Calculated properties

| Compound | Space group | Method | Calculated VBM–CBM gap [eV] |
|---|---|---|---|
| FeBO3 (iron borate) | P-31c, No. 163 | r2SCAN | 1.77 |